acetylacetone (enol) adsorbed on fluorinated bixbyite Y2O3(111), with 3.1 bridging F per nm², coverage 0.52 per nm², intact by ωB97M-V//r2SCAN+rVV10 (remark: not checked against measurements; at best metastable, as a reacted form is lower in r2SCAN+rVV10) -> E_ads (negative for stable adsorption) -1.78 eV
CoSi in No. 198, random distribution of silicon vacancies, 3.1 per 100 lattice sites, or 6% of the Si sites, begun with parallel moments by DFT-PBEsol -> mean absolute local magnetic moment 0.05 Bohr magnetons, largest absolute magnetic moment on any atom 0.75 Bohr magnetons